First-principles data

According to PBE+D3(BJ), MgZn2O3 (P-3m1, no. 164) (biaxially strained by +4.5% in the (0001) plane, cell otherwise fixed) has an E_strained − E_unstrained of 43.78 meV/atom and a mean in-plane stress σ∥ (positive = tensile) of 14.66 GPa.